According to r²SCAN, intermetallic Mn4Fe2Ga3 in I4/mmm has a density of 7.36 g/cm³, an energy above competing phases of 67 meV/atom, a cohesive energy of 3.53 eV/atom and a states at Fermi level of 0.52 per eV per atom.